| Crystal | Symmetry | System | Theory | Remark | log10 of the vacancy concentration per host atom required to trap 50% of the B at 100 °C | log10 of the vacancy concentration per host atom required to trap 50% of the B at 400 °C | log10 of the vacancy concentration per host atom required to trap 50% of the B at 800 °C |
|---|---|---|---|---|---|---|---|
| Ni2Si (dinickel silicide) | Pnma, #62 | B bound to the Ni vacancy, the lowest of the inequivalent Ni sites | RPBE on rescaled r2SCAN geometries | not checked against measurements; includes the vacancy's move to another kind of site | -8.4 | -4.9 | -3.3 |
| Ta2AlC | P6_3/mmc, #194 | B bound to the Ta vacancy | r²SCAN | not checked against measurements; the lowest interstitial has a host atom off its site, which may take a high barrier to reach; in the undisturbed crystal it would dissolve less, bind to vacancies more strongly and perhaps move faster; a site further from the vacancy may bind it more | -2.1 | -1.8 | -1.6 |
| V2N | P-31m | B trapped at a vacancy of V | RPBE on rescaled r2SCAN geometries | not checked against measurements; the lowest interstitial has a host atom off its site, which may take a high barrier to reach; in the undisturbed crystal it would dissolve less, bind to vacancies more strongly and perhaps move faster | -4.5 | -2.9 | -2.1 |